1. Si, substitutional N atom paired with C at an interstitial site, charge -1, C1 symmetry, local vibrational mode: the highest of 5: r2SCAN meta-GGA harmonic frequency 848 cm-1, harmonic wavenumber for a supercell of 64 lattice sites with single-k-point sampling 864 cm-1, harmonic LVM frequency (defect nitrogen as ¹⁵N instead of ¹⁴N) 826 cm-1